Relaxed structures from a DFT study of randomly placed W atoms on Rh sites in Rh (Fm-3m); 2.9 per 100 lattice sites

They can include metastable forms, forms that only their symmetry keeps from distorting, and reference structures, such as a clean host or a free molecule. Many lattices were held, and may come from another functional. Learned potentials proposed many of the starting structures, and made any amorphous part.

A periodic cell (202 Rh and 6 W atoms), relaxed in PBEsol with the lattice free:
208
Lattice="3.7816 -9.4465 9.4521 3.7792 -7.5626 -11.347 13.2254 5.6667 0.0029" pbc="T T T"
Rh 5.723 -7.558 -9.467
Rh 9.455 -3.78 -9.453
Rh 13.234 -3.79 -9.456
Rh 15.118 -1.898 -9.453
Rh 7.554 -5.668 -9.449
Rh 11.344 -5.663 -9.446
Rh 16.985 -3.791 -9.443
Rh 9.446 -9.45 -7.573
Rh 5.663 -9.45 -7.573
Rh 3.768 -7.566 -7.552
Rh 7.562 -7.579 -7.566
Rh 11.352 -7.564 -7.553
Rh 5.686 -5.675 -7.577
Rh 9.45 -5.675 -7.563
Rh 13.234 -5.674 -7.575
Rh 16.999 -5.682 -7.577
Rh 11.341 -3.781 -7.565
Rh 15.117 -3.807 -7.578
Rh 13.226 -1.894 -7.56
Rh 15.112 -0.009 -7.562
Rh 7.559 -3.769 -7.549
Rh 5.686 -11.347 -5.659
Rh 9.448 -11.343 -5.677
Rh 7.559 -9.451 -5.675
Rh 11.361 -9.45 -5.658
Rh 5.666 -7.566 -5.677
Rh 9.449 -7.565 -5.677
Rh 13.232 -7.56 -5.671
Rh 17.004 -7.559 -5.679
Rh 3.775 -5.685 -5.683
Rh 7.553 -5.655 -5.657
Rh 11.32 -5.676 -5.659
Rh 15.117 -5.671 -5.666
Rh 5.663 -3.782 -5.671
Rh 9.451 -3.785 -5.676
Rh 13.227 -3.784 -5.678
Rh 7.575 -1.902 -5.703
Rh 11.335 -1.891 -5.67
Rh 13.231 -0.002 -5.66
Rh 15.114 1.872 -5.664
Rh 16.991 -3.786 -5.649
Rh 15.114 -1.868 -5.645
Rh 9.449 -13.228 -3.786
Rh 7.564 -11.341 -3.788
Rh 11.324 -11.326 -3.781
Rh 15.122 -11.342 -3.779
Rh 5.686 -9.469 -3.787
Rh 9.45 -9.45 -3.789
Rh 13.229 -9.456 -3.779
Rh 17.007 -9.453 -3.782
Rh 7.561 -7.567 -3.79
Rh 11.341 -7.564 -3.779
Rh 15.114 -7.565 -3.789
Rh 18.891 -7.566 -3.779
Rh 3.776 -7.549 -3.782
Rh 5.675 -5.671 -3.782
Rh 9.446 -5.677 -3.78
Rh 13.226 -5.672 -3.787
Rh 17.007 -5.678 -3.782
Rh 3.778 -3.786 -3.787
Rh 7.554 -3.775 -3.779
Rh 11.322 -3.804 -3.786
Rh 15.115 -3.787 -3.781
Rh 5.681 -1.873 -3.766
Rh 9.448 -1.892 -3.785
Rh 13.235 -1.887 -3.788
Rh 7.569 0.012 -3.788
Rh 11.331 -0.004 -3.777
W 15.106 -0.01 -3.788
Rh 13.233 1.876 -3.776
Rh 9.443 -15.12 -1.892
Rh 7.538 -13.203 -1.89
Rh 11.339 -13.22 -1.895
Rh 15.139 -13.216 -1.904
Rh 5.664 -11.337 -1.89
Rh 9.445 -11.343 -1.894
Rh 13.228 -11.346 -1.894
Rh 17.017 -11.339 -1.894
Rh 7.562 -9.452 -1.892
Rh 15.113 -9.453 -1.895
Rh 18.898 -9.457 -1.885
Rh 11.335 -9.448 -1.887
Rh 5.673 -7.559 -1.894
Rh 9.454 -7.567 -1.891
Rh 13.228 -7.56 -1.891
Rh 17.004 -7.567 -1.889
Rh 3.771 -5.69 -1.916
Rh 7.575 -5.695 -1.896
Rh 11.341 -5.672 -1.892
Rh 15.117 -5.67 -1.893
Rh 1.9 -3.779 -1.9
Rh 5.666 -3.77 -1.886
Rh 9.443 -3.78 -1.889
Rh 13.236 -3.786 -1.895
Rh 17.009 -3.781 -1.893
W 3.77 -1.961 -1.942
Rh 7.574 -1.892 -1.899
Rh 11.349 -1.931 -1.908
Rh 15.108 -1.877 -1.9
Rh 5.647 -0.013 -1.884
Rh 9.435 0.007 -1.885
Rh 13.212 -0.021 -1.899
Rh 11.343 1.883 -1.896
Rh 13.208 3.78 -1.899
Rh 7.549 -15.108 0.001
Rh 9.443 -13.224 -0.001
Rh 7.557 -11.335 0.003
Rh 11.338 -11.346 -0.001
Rh 15.103 -11.307 0.014
Rh 9.45 -9.455 0.001
Rh 17.008 -9.454 0.004
Rh 5.669 -9.444 -0.01
Rh 13.218 -9.446 -0.004
Rh 3.783 -7.55 -0.008
Rh 7.565 -7.567 -0.003
Rh 11.34 -7.558 -0.001
Rh 15.114 -7.56 -0.006
Rh 18.891 -7.56 0.012
Rh 5.688 -5.668 0.013
Rh 9.455 -5.67 -0.004
Rh 13.231 -5.671 0.001
Rh 17.008 -5.675 -0.005
Rh 3.771 -3.768 -0.007
Rh 7.564 -3.79 0.001
Rh 11.34 -3.78 -0.003
Rh 15.12 -3.799 0.01
Rh 1.953 -1.86 0.013
Rh 5.602 -1.879 -0.003
Rh 9.434 -1.889 0.002
Rh 13.225 -1.895 -0.001
Rh 0.006 -0.007 0.002
Rh 7.55 0.004 -0.005
Rh 11.311 0.003 0.029
Rh 15.11 -0.003 0.004
W 3.785 0.12 0.001
Rh 5.689 1.896 0.005
Rh 9.441 1.89 0.002
Rh 13.204 1.872 0.006
Rh 11.347 3.762 0.009
Rh 7.561 -13.23 1.895
Rh 5.667 -11.316 1.877
Rh 9.443 -11.341 1.895
Rh 13.231 -11.339 1.886
Rh 7.563 -9.445 1.892
Rh 11.335 -9.445 1.892
Rh 15.098 -9.443 1.878
Rh 5.669 -7.56 1.884
Rh 9.456 -7.56 1.89
Rh 13.223 -7.556 1.892
Rh 17.009 -7.563 1.889
Rh 3.774 -5.691 1.9
Rh 7.578 -5.685 1.885
Rh 11.341 -5.668 1.893
Rh 15.117 -5.674 1.888
Rh 1.894 -3.768 1.877
Rh 5.658 -3.772 1.884
Rh 9.451 -3.777 1.89
Rh 13.229 -3.779 1.893
Rh 17.007 -3.779 1.887
W 3.775 -1.949 1.946
Rh 7.553 -1.918 1.915
Rh 11.328 -1.896 1.887
Rh 15.13 -1.91 1.884
Rh 5.64 -0.016 1.879
Rh 9.443 0.011 1.893
Rh 13.198 -0.014 1.886
W 11.357 1.892 1.917
Rh 7.56 -11.336 3.777
Rh 5.672 -9.454 3.783
Rh 9.45 -9.446 3.784
Rh 13.236 -9.443 3.778
Rh 3.785 -7.557 3.783
Rh 11.338 -7.558 3.78
Rh 15.132 -7.559 3.761
Rh 7.546 -7.546 3.753
Rh 5.669 -5.668 3.781
Rh 9.454 -5.67 3.781
Rh 13.228 -5.671 3.786
Rh 16.992 -5.675 3.761
Rh 3.771 -3.775 3.774
Rh 7.56 -3.783 3.783
Rh 11.339 -3.762 3.767
Rh 15.11 -3.782 3.781
Rh 9.448 -1.89 3.789
Rh 13.225 -1.887 3.78
Rh 11.334 0.01 3.775
Rh 15.113 -0.005 3.783
Rh 5.67 -11.333 5.679
Rh 7.564 -9.463 5.678
Rh 5.681 -7.561 5.671
Rh 9.46 -7.561 5.684
Rh 13.224 -7.56 5.683
Rh 3.785 -5.688 5.687
Rh 7.56 -5.652 5.653
Rh 11.34 -5.683 5.685
Rh 15.103 -5.65 5.676
Rh 9.451 -3.786 5.676
Rh 13.224 -3.782 5.674
Rh 16.998 -3.779 5.651
Rh 11.34 -1.913 5.686
Rh 15.111 -1.884 5.665
W 11.343 -7.543 7.545
Rh 5.705 -9.465 7.577
Rh 7.561 -7.558 7.569
Rh 3.777 -7.545 7.569
Rh 9.46 -5.675 7.564
Rh 13.22 -5.684 7.566
Rh 15.143 -3.743 7.55

A periodic cell (202 Rh and 6 W atoms), relaxed in PBEsol with the lattice free:
208
Lattice="3.7825 -7.5599 -11.3438 -11.3403 3.7841 -7.5627 7.5595 11.3428 -3.7849" pbc="T T T"
Rh -1.905 3.801 -20.799
Rh 0.002 5.675 -20.798
Rh -5.686 -1.87 -18.909
Rh -3.776 0.003 -18.905
Rh -1.899 1.897 -18.895
Rh -3.781 3.782 -18.905
Rh 0.008 3.781 -18.915
Rh -1.883 5.671 -18.911
Rh 1.876 5.689 -18.874
Rh -0.002 7.569 -18.906
Rh -5.671 -3.778 -17.016
Rh -7.562 -1.888 -17.015
Rh -3.779 -1.891 -17.012
Rh -5.671 0.004 -17.013
Rh -1.909 0.002 -16.991
Rh -3.777 1.893 -17.015
Rh 0 1.892 -17.025
Rh 3.786 1.893 -17.017
Rh -1.882 3.782 -17.024
Rh 1.892 3.782 -17.017
Rh 5.665 3.783 -17.022
Rh -3.784 5.675 -17.023
Rh -0.001 5.675 -17.016
Rh 3.785 5.679 -17.018
Rh -1.909 7.568 -17.035
Rh 1.891 7.566 -17.023
Rh -0.001 9.46 -17.019
Rh 1.904 9.443 -15.16
Rh -3.776 -3.791 -15.138
Rh 0.004 -3.774 -15.124
Rh -5.67 -1.89 -15.125
Rh -1.891 -1.87 -15.101
Rh 1.895 -1.893 -15.131
Rh -7.577 0.005 -15.145
Rh -3.786 0.003 -15.128
Rh 0.022 0.002 -15.147
Rh 3.782 -0.002 -15.127
Rh -5.667 1.898 -15.134
Rh -1.887 1.89 -15.126
Rh 1.891 1.898 -15.129
Rh 5.674 1.894 -15.126
Rh -3.782 3.804 -15.149
Rh 0.002 3.784 -15.124
Rh 3.783 3.785 -15.128
Rh 7.561 3.785 -15.129
Rh -1.886 5.66 -15.149
Rh 1.887 5.689 -15.116
Rh 5.672 5.674 -15.126
Rh -3.776 7.566 -15.129
Rh -0.004 7.554 -15.117
Rh 3.769 7.566 -15.113
Rh -1.886 9.457 -15.134
Rh -1.874 -3.777 -13.255
Rh -1.906 3.76 -13.255
Rh -5.682 7.567 -13.251
W 1.901 7.56 -13.252
Rh -0.015 -5.671 -13.219
Rh 1.895 -3.777 -13.239
Rh -3.778 -1.875 -13.225
Rh 0.006 -1.89 -13.233
Rh 3.786 -1.872 -13.221
Rh -9.444 0.007 -13.23
Rh -5.654 0.02 -13.243
Rh -1.899 0.002 -13.223
Rh 1.889 0.001 -13.239
Rh 5.674 0.001 -13.237
Rh -7.542 1.881 -13.234
Rh -3.78 1.884 -13.222
Rh 0.005 1.897 -13.237
Rh 3.783 1.895 -13.239
Rh 7.56 1.89 -13.229
Rh -5.669 3.785 -13.234
Rh 1.892 3.783 -13.238
Rh 5.693 3.765 -13.235
Rh 9.448 3.784 -13.231
Rh -3.772 5.675 -13.237
Rh 0.007 5.687 -13.232
Rh 3.78 5.685 -13.243
Rh 7.556 5.672 -13.238
Rh -1.892 7.576 -13.235
Rh 5.67 7.564 -13.239
Rh 0.007 9.45 -13.24
Rh -3.78 9.452 -13.229
Rh -1.897 11.355 -13.232
Rh -9.46 1.916 -11.374
Rh -1.883 1.884 -11.36
Rh 3.784 3.784 -11.353
Rh -5.683 5.677 -11.364
Rh 1.901 5.672 -11.357
Rh 7.554 7.568 -11.352
Rh 1.886 9.437 -11.36
W -1.903 9.505 -11.405
Rh 1.892 -5.674 -11.348
Rh 0.017 -3.796 -11.346
Rh 3.782 -3.776 -11.346
Rh -1.902 -1.876 -11.34
Rh 1.892 -1.891 -11.346
Rh 5.675 -1.889 -11.343
Rh -7.564 0.003 -11.346
W -3.772 0 -11.35
Rh 0.008 0.003 -11.343
Rh 3.781 0 -11.347
Rh -5.666 1.875 -11.346
Rh 1.892 1.894 -11.344
Rh 5.668 1.891 -11.349
Rh -7.58 3.8 -11.348
Rh -3.783 3.791 -11.345
Rh 0.022 3.803 -11.34
Rh 7.561 3.78 -11.342
Rh -1.89 5.671 -11.338
Rh 5.67 5.672 -11.347
Rh 9.444 5.678 -11.348
Rh -3.73 7.58 -11.332
Rh -0.03 7.574 -11.343
Rh 3.763 7.551 -11.345
Rh -5.665 9.452 -11.338
Rh -3.778 11.339 -11.34
Rh -0.005 11.347 -11.332
Rh -1.897 13.241 -11.344
Rh 1.891 -3.78 -9.456
Rh -3.784 -1.884 -9.455
Rh -0.004 -1.905 -9.476
Rh 3.777 -1.885 -9.453
Rh -5.673 0.004 -9.451
Rh -1.885 0.017 -9.464
Rh 1.886 0.003 -9.454
Rh 5.667 0 -9.453
Rh -3.795 1.892 -9.478
Rh -0.004 1.895 -9.457
Rh 3.8 1.883 -9.473
Rh -9.45 3.783 -9.451
Rh -1.888 3.784 -9.454
Rh 5.669 3.783 -9.461
Rh -3.777 5.676 -9.456
Rh 0.005 5.702 -9.474
Rh 3.774 5.668 -9.457
Rh 7.559 5.676 -9.453
Rh -5.668 7.564 -9.46
Rh 1.891 7.572 -9.453
Rh -3.74 9.446 -9.471
Rh -0.042 9.439 -9.471
Rh 3.754 9.441 -9.463
Rh -7.555 9.454 -9.453
Rh -1.888 11.339 -9.467
Rh 1.901 11.376 -9.452
Rh 0.011 13.233 -9.467
Rh -7.557 1.889 -9.448
Rh 1.911 3.742 -9.434
Rh -5.688 3.752 -9.445
Rh -7.539 5.675 -9.436
W -1.905 7.507 -9.384
Rh 5.685 7.57 -9.441
Rh -1.873 -1.901 -7.565
Rh 1.89 -1.885 -7.565
Rh -3.791 0.011 -7.567
Rh 3.782 -0.001 -7.562
W -5.647 1.91 -7.559
Rh -1.877 1.895 -7.554
Rh 5.669 1.893 -7.565
Rh -7.553 3.769 -7.562
Rh -3.792 3.783 -7.551
Rh -0.004 3.77 -7.553
Rh 3.779 3.782 -7.564
Rh -5.671 5.677 -7.567
Rh -1.868 5.689 -7.561
Rh 1.887 5.669 -7.566
Rh 5.652 5.668 -7.584
Rh -3.777 7.565 -7.577
Rh 0 7.563 -7.571
Rh 3.78 7.56 -7.568
Rh 7.559 7.568 -7.565
Rh -1.887 9.443 -7.574
Rh 5.669 9.458 -7.566
Rh -0.006 11.341 -7.568
Rh 3.785 11.344 -7.567
Rh 0.01 0.009 -7.536
Rh 1.88 1.889 -7.55
Rh 1.898 9.434 -7.536
Rh 0 -1.891 -5.673
Rh -1.886 0.01 -5.675
Rh 1.88 0.018 -5.678
Rh -3.787 1.894 -5.683
W -0.006 1.896 -5.672
Rh 3.784 1.894 -5.677
Rh -5.667 3.777 -5.682
Rh 1.879 3.774 -5.675
Rh -3.803 5.69 -5.673
Rh 0.006 5.669 -5.666
Rh 3.804 5.686 -5.67
Rh -1.887 7.561 -5.67
Rh 5.673 7.563 -5.673
Rh 7.557 9.441 -5.661
Rh 3.784 9.458 -5.676
Rh 5.674 11.346 -5.681
Rh -1.888 3.756 -5.648
Rh 1.914 7.556 -5.649
Rh 0.001 0.014 -3.792
Rh -5.667 1.89 -3.778
Rh -1.862 1.889 -3.767
Rh 1.884 1.892 -3.79
Rh 0.009 3.77 -3.788
Rh 3.784 3.781 -3.782
Rh 1.894 5.671 -3.784
Rh 3.788 7.563 -3.777
Rh 5.649 9.474 -3.783
Rh 7.557 11.342 -3.786
Rh 0.004 1.894 -1.884
Rh 1.893 3.783 -1.89

A periodic cell (202 Rh and 6 W atoms), relaxed in PBEsol with the lattice free:
208
Lattice="-0.0004 7.5577 11.3413 -0.0003 -11.3368 7.5608 15.1293 0.0001 -0.0005" pbc="T T T"
Rh 3.783 0.002 0.009
Rh 11.342 -0.003 0.004
W 3.837 -1.894 1.83
Rh 7.57 -1.887 1.893
Rh 11.356 -1.892 1.902
Rh 15.125 -1.892 1.914
Rh 1.901 -0.04 1.899
Rh 5.669 -0.006 1.894
Rh 9.455 -0.004 1.89
Rh 13.239 -0.01 1.899
Rh 5.704 -5.661 3.779
Rh 7.566 -3.778 3.781
Rh 11.359 -3.77 3.779
Rh 15.125 -3.773 3.781
Rh 3.771 -3.743 3.77
W 1.832 -1.89 3.842
Rh 5.667 -1.89 3.773
Rh 9.451 -1.888 3.783
W 13.236 -1.895 3.778
Rh 3.767 -0.04 3.765
Rh 7.567 0.001 3.78
Rh 11.359 -0.01 3.782
Rh 15.126 -0.008 3.78
Rh 1.911 1.897 3.779
Rh 5.704 1.883 3.779
Rh 9.442 1.906 3.778
Rh 13.2 1.898 3.78
Rh 1.902 -7.568 5.675
Rh 5.675 -7.558 5.669
Rh 9.437 -7.56 5.689
Rh 13.239 -7.557 5.675
Rh 0 -5.664 5.673
Rh 3.784 -5.678 5.691
Rh 7.564 -5.662 5.671
Rh 11.344 -5.667 5.67
Rh 1.894 -3.783 5.662
Rh 5.671 -3.77 5.669
Rh 9.462 -3.779 5.667
Rh 13.234 -3.75 5.684
Rh 3.772 -1.889 5.667
Rh 7.584 -1.89 5.685
Rh 11.354 -1.888 5.66
Rh 15.122 -1.888 5.657
Rh 1.893 0.005 5.66
Rh 5.672 -0.006 5.671
Rh 9.46 0.002 5.671
Rh 13.235 -0.008 5.666
Rh -0.001 1.889 5.669
Rh 3.785 1.903 5.684
Rh 7.563 1.884 5.672
Rh 11.344 1.887 5.675
Rh 9.456 3.781 5.671
Rh 13.239 3.778 5.67
Rh 1.889 -9.46 7.538
Rh 5.687 -5.668 7.541
Rh 7.566 -11.336 7.559
Rh 9.458 -9.45 7.559
Rh 5.688 -9.449 7.582
Rh 13.224 -9.433 7.562
Rh 0.004 -7.559 7.558
Rh 3.785 -7.564 7.564
Rh 7.565 -7.556 7.561
Rh 11.338 -7.558 7.556
Rh 1.887 -5.665 7.595
Rh 9.457 -5.664 7.562
Rh 13.224 -5.686 7.552
Rh 0 -3.778 7.565
Rh 3.784 -3.783 7.561
Rh 7.567 -3.784 7.561
Rh 11.341 -3.779 7.561
Rh 1.909 -1.877 7.567
Rh 5.69 -1.895 7.576
Rh 9.441 -1.891 7.582
Rh 13.221 -1.888 7.594
Rh 3.791 -0.001 7.55
Rh 7.564 0.004 7.556
Rh 11.344 0.001 7.56
Rh 15.123 0.003 7.563
Rh 1.885 1.892 7.591
Rh 5.675 1.894 7.553
Rh 9.456 1.893 7.557
Rh 13.242 1.909 7.573
Rh 0.001 3.786 7.557
Rh 3.787 3.786 7.563
Rh 7.57 3.776 7.559
Rh 11.338 3.776 7.559
Rh 11.34 -9.45 9.447
Rh 3.781 -9.447 9.448
Rh 7.586 -9.428 9.448
Rh 15.115 -9.44 9.448
Rh 5.673 -7.56 9.447
Rh 9.456 -7.552 9.448
Rh 13.238 -3.8 9.433
Rh 7.567 -1.893 9.449
Rh 15.127 -1.894 9.448
Rh 1.907 -0.003 9.435
Rh 5.679 0.004 9.447
Rh 9.439 0.007 9.434
Rh 13.235 -0.001 9.439
Rh 3.794 1.872 9.431
Rh 13.234 3.791 9.44
Rh 3.785 5.669 9.439
Rh 7.586 5.669 9.436
Rh 15.11 5.675 9.434
Rh 1.891 -7.555 9.465
Rh 13.238 -7.559 9.454
Rh 0.009 -5.672 9.466
Rh 3.779 -5.67 9.467
Rh 7.558 -5.669 9.453
Rh 11.347 -5.675 9.453
Rh 1.89 -3.788 9.467
Rh 5.672 -3.787 9.452
Rh 9.457 -3.785 9.458
Rh 3.789 -1.896 9.452
Rh 11.334 -1.89 9.45
Rh 7.563 1.894 9.453
Rh 11.345 1.889 9.451
Rh 15.124 1.894 9.455
Rh 1.889 3.78 9.454
Rh 5.678 3.774 9.453
Rh 9.457 3.77 9.454
Rh 11.334 5.67 9.457
Rh 0.009 -7.559 11.344
Rh 3.776 -7.558 11.344
Rh 7.559 -7.556 11.345
Rh 11.345 -7.557 11.345
W 1.891 -5.684 11.332
Rh 5.674 -5.675 11.344
Rh 9.454 -5.676 11.339
Rh 13.234 -5.663 11.345
Rh 0.007 -3.788 11.346
Rh 3.775 -3.788 11.345
Rh 7.559 -3.779 11.342
Rh 11.35 -3.778 11.343
Rh 1.889 -1.883 11.327
Rh 5.703 -1.875 11.32
Rh 9.458 -1.893 11.336
Rh 13.208 -1.865 11.338
Rh 3.781 -0.002 11.341
Rh 7.572 0.002 11.338
Rh 11.349 0.004 11.35
Rh 15.118 -0.007 11.348
Rh 1.889 1.892 11.311
Rh 5.671 1.886 11.345
Rh 9.46 1.888 11.342
Rh 13.238 1.863 11.336
Rh -0.001 3.781 11.347
Rh 3.787 3.776 11.347
Rh 7.563 3.777 11.34
Rh 11.345 3.776 11.346
Rh 1.918 5.656 11.338
Rh 5.667 5.671 11.343
Rh 9.436 5.669 11.319
Rh 13.224 5.665 11.317
Rh 0.002 7.549 11.344
Rh 1.889 -7.547 13.221
Rh 5.674 -7.55 13.234
Rh 0.013 -5.664 13.223
Rh 3.775 -5.67 13.222
Rh 7.562 -5.666 13.23
Rh 11.345 -5.662 13.234
Rh 1.902 -3.792 13.23
Rh 5.67 -3.778 13.23
Rh 9.44 -3.793 13.229
Rh 13.24 -3.786 13.232
Rh 0.002 -1.886 13.228
Rh 3.768 -1.89 13.238
Rh 7.565 -1.89 13.232
Rh 11.353 -1.878 13.231
Rh 1.89 -0.007 13.241
Rh 5.672 0.001 13.227
Rh 9.454 -0.006 13.23
W 13.242 0.014 13.225
Rh 3.777 1.886 13.233
Rh 7.589 1.872 13.225
Rh 11.352 1.881 13.227
Rh 15.108 1.872 13.232
Rh 1.916 3.83 13.244
Rh 5.664 3.78 13.233
Rh 9.439 3.796 13.231
Rh 13.239 3.793 13.237
Rh 1.889 -5.673 15.136
Rh 5.706 -5.68 15.147
Rh 9.462 -5.665 15.12
Rh 13.201 -5.676 15.133
Rh 0.011 -3.764 15.113
Rh 3.773 -3.769 15.119
Rh 7.561 -3.777 15.12
Rh 11.348 -3.769 15.118
W 1.889 -1.875 15.133
Rh 5.674 -1.885 15.114
Rh 9.456 -1.883 15.121
Rh 13.241 -1.881 15.103
Rh -0.001 0.007 15.121
Rh 3.773 0.003 15.116
Rh 7.563 -0.003 15.123
Rh 11.353 -0.002 15.111
Rh 1.908 1.881 15.119
Rh 9.443 1.871 15.129
Rh 13.204 1.868 15.118
Rh 1.89 -3.767 16.997
Rh 5.672 -3.774 17.01
Rh 9.456 -3.768 17.006
Rh 13.237 -3.783 17.03
Rh 0.009 -1.891 17
Rh 3.78 -1.874 16.978
Rh 7.555 -1.894 17.012
Rh 11.349 -1.887 17.007
